Calculated properties

According to PET-OMat-S (machine-learned potential), Sb(Si) (next to 4 Mo, 3 Si and 3 Ti) in Mo₂Ti₄Si₅ (C2/c, no. 15) (1 in every 20 substituted) has a ΔE_sub of 1.8 eV.

At the r2SCAN level, Pd₃Si (I4̄, no. 82) shows a DOS within ~0.4 eV of E_F of 0.395 states/eV per atom.